First-principles data

La4SbTe7 (No. 115)
functional: r2SCAN+rVV10
shear modulus: 31 GPa
Young's modulus: 79 GPa